We ran PBE+D3(BJ) on CuVPCl [#42] (remark: not the ground state) and found that its ρ is 5.034 g/cm^3, its mean NN distance is 2.428 Å, its a is 6.877 Å, its b lattice parameter is 9.596 Å, its cell length c is 7.235 Å and its average distance from the V site to its 8 nearest neighbors is 2.660 Å.
When NbTaW2 [#35] is calculated with PBEsol, the ρ is 16.11 g/cm^3, the mean NN distance is 2.732 Å, the a is 3.198 Å, the b lattice parameter is 4.557 Å, the cell length c is 9.074 Å and the average distance from the Nb site to its 14 nearest neighbors is 2.988 Å.